Calculated properties

Q: What does HSE06 on r²SCAN geometries give for Si on As's site at the antiphase boundary on (110) in InAs (F-43m) (after sliding sideways from the ideal structure, charge -1) (remark: not checked against measurements)?
A: The segregation energy (on the site nearest the fault plane, negative if bound) is -0.452 eV.

Q: What does PBEsol on rescaled r²SCAN geometries (VASP) give for As_In at the (111) intrinsic stacking fault in cubic indium phosphide (No. 216) (charge state 0) (remark: not checked against measurements)?
A: The segregation energy (on the site nearest the fault plane, negative if bound) is -0.074 eV.

Task: estimate the PBEsol on r²SCAN geometries result for the Pt vacancy at the (111) coherent twin boundary in cubic platinum (No. 225) (remark: not checked against measurements).
Answer: segregation energy (on the site nearest the fault plane, negative if bound) 0.061 eV and segregation energy (on the lowest site near the fault, negative if bound) -0.029 eV

Task: estimate the RPBE on rescaled rev-vdW-DF2 geometries result for C_Si in CoSi2(111) (Si termination, depth 4.5 Å) (remark: the same calculation in rev-vdW-DF2 missed its lab check on pure metals; the thin clean slab is slightly more stable with its upper planes slid; a whole plane shifted sideways, so it may depend on the slab's size; in this small cell a structure with slid planes lies lower; reference state: a whole plane shifted sideways, so it may depend on the slab's size).
Answer: segregation energy (from the like site 6.1 Å deep, negative if this site is favored) -0.15 eV